DFT results

crystal; symmetry; functional; total magnetization from a noncollinear calculation [μB per formula unit]
TlFeO3; #194; r2SCAN+rVV10, by a search for non-collinear orders; 0.00